r²SCAN run on monoclinic O2Zr [P21/c], pair made of Ga replacing Zr and Ge replacing Zr (Ga_Zr–Ge_Zr), charge -3 (remark: such values missed their lab check, which had only other elements) finished: initial-state chemical shift of the zirconium 3d binding energy for one atom 2.8 Å from the centre of the defect, referenced to the perfect lattice = -0.54 eV, initial-state chemical shift of the zirconium 3d binding energy for one atom 3.1 Å from the centre of the defect, referenced to the perfect lattice = -0.67 eV, initial-state chemical shift of the zirconium 3d binding energy for one atom 4.0 Å from the centre of the defect, referenced to the perfect lattice = -0.66 eV
r²SCAN run on ordered Hf0.5Zr0.5O2 [Pc], pair made of Si replacing Hf and W replacing Hf (Si_Hf–W_Hf), polar orthorhombic phase, Hf and Zr in alternate (001) planes, charge +2 (remark: such values missed their lab check, which had only other elements) finished: initial-state chemical shift of the zirconium 3d binding energy for one atom 4.4 Å from the centre of the defect, referenced to the perfect lattice = 0.22 eV